First-principles data

[HSE06+SOC] In0.375Al0.3125Ga0.3125P/In0.25Al0.75P on AlP0.9375Sb0.0625(001): conduction-band edge of In0.25Al0.75P above that of In0.375Al0.3125Ga0.3125P = -0.205 eV, valence-band edge of In0.375Al0.3125Ga0.3125P above that of In0.25Al0.75P = 0.251 eV, computed energy gap of In0.375Al0.3125Ga0.3125P = 2.09 eV, computed energy gap of In0.25Al0.75P = 2.14 eV
[HSE06+SOC] GaSb/GaAs0.5625Sb0.4375 on GaAs0.357Sb0.643(001): conduction-band edge of GaAs0.5625Sb0.4375 above that of GaSb = -0.514 eV, valence-band edge of GaSb above that of GaAs0.5625Sb0.4375 = 0.374 eV, computed energy gap of GaSb = 0.703 eV, computed energy gap of GaAs0.5625Sb0.4375 = 0.563 eV